First-principles data

| Crystal | Symmetry | Method | Volume per atom [Å³/atom] |
|---|---|---|---|
| Mg2Hg2SSe3 | P3m1, trigonal | DFT (LDA) | 26 |